Computed values

1. amorphous InGaZnO4 of low density (5.24 g/cm³), Ga atom (bonded to 4 O; 3.78 Å from the defect) at an O vacancy holding one H (charge -1; as H on metal; the missing O was bonded to 1 In and 2 Zn; nearest metals In at 1.7 Å, Zn at 1.8 Å, Zn at 1.9 Å, Zn at 2.5 Å and Zn at 3.2 Å): LAK on r2SCAN geometries (remark: such values missed their lab check; a learned potential made the glass; metals trap two of the electrons, and in HSE06 such forms are almost never as stable as charge +1) ⁷¹Ga C_Q 14.2 MHz
2. the reaction Al(CH3)3F* → Al(CH3)3* + F* on Al-terminated Al3Ta(110): harmonic transition-state theory on rev-vdW-DF2 (remark: this method missed its lab check on barriers; only an estimate, as no saddle converged) log₁₀ of the forward rate constant kf (s⁻¹) at 200 °C 5.7, log₁₀ of the forward rate constant kf (s⁻¹) at 300 °C 6.9, log₁₀ of the forward rate constant kf (s⁻¹) at 400 °C 7.8, 300 °C reverse rate constant per site at unit coverages, log10(k/s⁻¹) 8.2
3. gas-phase fragmentation of CrO₂Cl⁺ to Cl⁺ and neutral CrO₂: ωB97M-V//ωB97X-D3(BJ) (remark: not checked against measurements; the double hybrid and the other functionals disagree; unsure, as CCSD(T) disagrees) energy of dissociation at 0 K 5.64 eV
4. LuSi (Cmcm), Lu on Si's site: RPBE + dilute-defect thermodynamics (remark: not checked against measurements) effective energy of formation of the defect at low temperature, stoichiometric crystal 4.34 eV
5. α-alumina (R-3c, no. 167), Al-site Ca (CaAl), total spin moment of 3 μB in the +2 charge state and 2 μB in the +1 charge state: r2SCAN + one-dimensional multiphonon theory with HSE06 coupling (remark: the spin is unsure; one charge would lose its carrier to a band; such values missed their lab check badly, and real capture can be far faster) σp (direct multiphonon, 300 K, q = +1) 3.4e-24 cm²
6. a regular O atom (as a self-trapping site) near the interface of amorphous HfO2 on amorphous In3GaZn2O8, 6.2 Å into the amorphous HfO2 from interface 2, at a site bonded to 2 Hf: HISS (remark: one site in one model; shallow levels aren't counted) q(EF = E_VBM), a-In₃GaZn₂O₈ 2 e, q(EF = E_CBM), a-In₃GaZn₂O₈ 0.00 e
7. fragmentation of the adsorbed aluminum amidinate Al(Me-amd)(C₂H₅)₂ into adsorbed Al(Me-amd)(C₂H₅) and adsorbed C₂H₅ on CoAl(110) terminated by a plane of aluminum and cobalt atoms, Me-amd: N,N'-dimethylacetamidinate: r2SCAN+rVV10//rev-vdW-DF2 (remark: this method puts whole depositions too far uphill; the slab's lower magnetic state isn't used) energy of reaction with all species adsorbed separately -0.60 eV
8. monoclinic HfO2 (P21/c), As on O's site, in its lowest form at each charge: DD-r2SCAN (remark: not checked against measurements) lowest principal value of the elastic dipole tensor for q = -1, EF = E_VBM (positive = expansive) -0.9 eV, intermediate principal value of the elastic dipole tensor (positive = expansive) for charge state -1, Fermi level at the VBM 14.3 eV, most positive principal value of the elastic dipole tensor for charge state -1, Fermi level pinned at the VBM (positive for an expansive defect) 30.6 eV
9. Si–O bond cleavage in Si(OH)₃-OSiH₃ (a cluster model of SiO₂) by HF together with H₃O⁺ in aqueous solution, 3 additional explicit water molecules, 1 M preassociated etchant, associative pathway: r2SCAN-D4/SMD//B3LYP-D4 (remark: this method missed its lab check) relative Gibbs energy of the pre-reactive complex (25 °C, separated reactants as zero) 21.4 kJ mol⁻¹, Gibbs energy of activation for TS1 measured from the separated reactants (Si-F formation and H transfer, 25 °C) 60.1 kJ mol⁻¹, relative free energy ΔG of the adduct IM1 at 25 °C (separated reactants taken as zero) 40.5 kJ mol⁻¹, TS2 free energy referenced to the free reactants (H-transfer step, T = 25 °C) 41.0 kJ mol⁻¹, ΔG of the second intermediate vs. separated reactants (adduct, 25 °C) 39.2 kJ mol⁻¹, Gibbs free energy of TS3 (Si-O bond cleavage) relative to the separated reactants at 25 °C 43.6 kJ mol⁻¹
10. amorphous multicomponent oxide with In, Ga and Zn cations in a mole ratio of 4:2:3, In atom (bonded to 4 O at 1.98 to 2.12 Å), quenched sample no. 2, free of defects: LAK on r2SCAN geometries (remark: such values missed their lab check, which had only other elements; a learned potential made the glass) ¹¹⁵In C_Q -352 MHz
11. the reaction CH3N(CH2)CH3* → CH3N(CH2)CH2* + H* on Al/Sc-terminated Al3Sc(111): r2SCAN+rVV10//rev-vdW-DF2 (remark: not checked against measurements) energy of reaction with all species adsorbed separately -0.16 eV
12. Al substituting for Hf at the 180° domain wall on (010) in ferroelectric orthorhombic (Pca2_1) HfO₂, wall without tetragonal-mode reversal or polar-layer shift, moving with O kept inside its cation tetrahedron, one q = -1 defect per 53 Å² of wall, located at (0, 0, 0) in the non-polar parent cell: PBEsol on r2SCAN+rVV10 geometries (remark: not checked against measurements; the wall slides freely from some places; uncorrected for its images' field, which can attract the wall) overall activation energy for the domain wall to cross the defect, easier direction 0.524 eV, highest overall energy barrier for domain-wall motion past the defect in the harder direction 0.525 eV
13. the reaction CH2NH2* → CHNH2* + H* on Si-terminated Mo3Si(110): RPBE//rev-vdW-DF2 transition-state energy relative to the adsorbed reactant 1.05 eV
14. SnS-type GeS monolayer, in a form with the polar displacement along the diagonal, on its own relaxed lattice: DFT (r2SCAN) (remark: not checked against measurements) relative energy E_rel with the polar configuration as reference 196.44 meV per 4-atom cell
15. the gas-phase reaction Ni(PF3)2 → Ni(PF3) + PF3: a collision-limit estimate on ωB97M-V//PBE0-D3(BJ) (remark: not checked against measurements) upper-limit estimate of log10(k∞ / s⁻¹) at T = 200 °C 1.5, upper-limit estimate of log10(k∞ / s⁻¹) at T = 300 °C 4.4, upper-limit estimate of log10(k∞ / s⁻¹) at T = 400 °C 6.4
16. Ge-doped InP (F-43m, 7.3×10²⁰ cm⁻³, 3.7% of In sites substituted), ordered neutral dopants, r2SCAN+rVV10 lattice parameters of the pristine host, spin-orbit coupling neglected: HSE06 on r2SCAN geometries (remark: not checked against measurements) doping-induced shift of the lowest level of the split conduction band edge -0.454 eV, lowest-sublevel spectral weight of the split conduction band minimum (CBM) 53 %, shift of the second-lowest split CBM level upon doping 0.277 eV, spectral weight of the second-lowest sublevel of the split CBM 45 %
17. amorphous SiO2 with 4.1 OH per nm², band of the bend of OH bonded to Si (mixed with the motion of the slab's own bonds; Si-O stretch of OH bonded to Si; the 3rd highest in wavenumber of 4 such; one mode per cell) at the reacting site before the step O-H* + Hf(NEtMe)4 → O-Hf(NEtMe)3* + HNEtMe, 1.5 nm² cell: DFT (PBEsol) (remark: such values missed their lab check in r2SCAN+rVV10; one small patch, and a learned potential made the glass; less sure, as it couples to atoms that were held) harmonic frequency ω 853 cm^-1
18. Ga-doped SiGe (F-43m, 3.7×10²⁰ cm⁻³, 1.56% of Si sites substituted), non-SOC calculation, ordered alloy host at its undoped r2SCAN lattice constants, periodic neutral impurity array: DFT (r2SCAN) (remark: not checked against measurements) M_rms·V_cell for dopant scattering of holes (q = 0.49 Å⁻¹, states 0.26 eV from Ev) 54 eV Å³
19. monoclinic zirconia (P2₁/c, no. 14), Zr-site La (LaZr), charge 0, spin 1/2, about C1 symmetry, nucleus: Zr with 7 O at 2.03 to 2.33 Å, 3.93 Å from the atom with the most spin: DD-PBE0 on HSE06 geometries (remark: a lower, rearranged state exists; the isotropic part lacks core polarization) axial hyperfine parameter b of ⁹¹Zr (defined by A∥ = a + 2b) -3.80 MHz
20. substitutional Hf on the Zr site in freestanding 1T-ZrS₂ monolayer: hybrid DFT (HSE06) (remark: not checked against measurements) formation energy when neutral (from hcp Hf and hcp Zr) -0.02 eV
21. gaseous TiOBr2, name: dibromooxotitanium: ωB97X-D3(BJ) q_Hirshfeld(Ti) 0.66 e, q_Hirshfeld(O) -0.34 e, partial charge per Br atom (Hirshfeld) -0.16 e
22. the reaction CH3NH2* → CH2NH2* + H* on Mo(321): rev-vdW-DF2 (remark: this method missed its lab check) transition-state energy relative to the adsorbed reactant 0.63 eV, ETS − E(gas-phase reactant) -0.74 eV
23. the gas-phase reaction PH2(tBu) + H2O → PH2(OH) + isobutane: PBE0-D3(BJ) (remark: not checked against measurements; the barrier from the reactants' complex may be much higher) apparent enthalpy barrier of the single step at 298 K, relative to infinitely separated reactants 284.5 kJ mol⁻¹, entropy of activation at 298 K and 1 bar (elementary step, from separated reactants) -145 J/(mol K)
24. gaseous Si(SH)4, name: tetrakis(sulfanyl)silane: r2SCAN-D4//ωB97X-D3(BJ) (remark: not checked against measurements) VIE 9.08 eV, adiabatic IP 8.79 eV, adiabatic electron affinity (EA_a) 0.48 eV, vertical detachment energy (VDE) of the anion 2.02 eV
25. initially bare Al(100), after adsorbing 3.1 H per nm², removal of one surface atom as Al(g), 1.27 nm² cell: RPBE//r2SCAN+rVV10 (remark: not checked against measurements; an upper bound) ΔE_removal at the most favorable site found, with any ligands drawn from the surface 3.71 eV
26. 4H-silicon carbide, Si-site Re (ReSi), at the h site of Si, total magnetic moment 1 μ_B for q = 0 and 0 μ_B for q = -1: r2SCAN + one-dimensional multiphonon theory with HSE06 coupling (remark: such values missed their lab check badly, and real capture can be far faster) direct non-radiative multiphonon capture cross-section for electrons at 300 K, defect initially in charge state 0 1.2e-16 cm²
27. the gas-phase dissociative ionization e⁻ + Fe(CO)4(OH2) → Fe(CO)3(OH2) + CO⁺ + 2 e⁻: r2SCAN-D4//ωB97X-D3(BJ) (remark: not checked against measurements; the double hybrid and the other functionals disagree) minimum energy thermochemically required for the reaction at 0 K 15.15 eV
28. the reaction SiH2N(CH3)2* → N(CH3)2* + SiH2* on Si-terminated C49-TiSi2(021) (axes a < c < b): harmonic transition-state theory on optB88-vdW//rev-vdW-DF2 (remark: the same calculation in rev-vdW-DF2 missed its lab check on barriers; no saddle was found on the path) log₁₀ of the forward rate constant kf (s⁻¹) at 200 °C 12.5, log₁₀ of the forward rate constant kf (s⁻¹) at 300 °C 13.0, log₁₀ of the forward rate constant kf (s⁻¹) at 400 °C 13.1, 300 °C reverse rate constant per site at unit coverages, log10(k/s⁻¹) 9.7
29. Br_Ru defect 2.3 Å below the Ru(10-11) surface: rev-vdW-DF2 (remark: metastable, as the impurity lies over 1 eV lower away from the site) height of Br relative to the top atomic plane of the clean surface -1.85 Å, off-site relaxation distance of bromine 0.46 Å, nearest-neighbor Br–Ru distance 2.43 Å, net Bader charge of Br -0.13 e, maximum displacement of the host atoms 0.22 Å
30. cadmium–lanthanum neutral-atom pair in isolation, best candidate found for the electronic ground state: scalar-relativistic r2SCAN excitation energy from the lowest to the next electron configuration found at 2.6 Å 0.37 eV, excitation energy from the lowest to the next electron configuration found at 2.8 Å 0.27 eV, excitation energy from the lowest to the next electron configuration found at 3 Å 0.17 eV
31. lone W adatom on a single pseudomorphic W layer supported on Ta(110): r2SCAN+rVV10 (remark: not checked against measurements; the added element's arrangement is assumed) adatom migration barrier for hopping in the most favourable direction 1.197 eV
32. β-gallia (C2/m), Tc-for-Ga substitution, on the Ga site with 6 O neighbours at a mean 2.00 Å, net spin 3 μB at charge +1 and 2 μB at charge 0: HSE06 + one-dimensional multiphonon theory (remark: other routes probably dominate; such values missed their lab check badly, and real capture can be far faster) direct non-radiative multiphonon capture cross-section for electrons at 300 K, defect initially in charge state +1 1.1e-15 cm², direct non-radiative multiphonon capture cross-section for electrons at 150 K, defect initially in charge state +1 2.3e-15 cm², direct non-radiative multiphonon capture cross-section for electrons at 450 K, defect initially in charge state +1 6.6e-16 cm², electron capture coefficient Cn at 300 K by direct multiphonon capture, initial charge state +1 2.4e-08 cm³/s, local Arrhenius activation energy of the electron-capture cross-section σn at about 300 K, trap charge +1 before capture -0.03 eV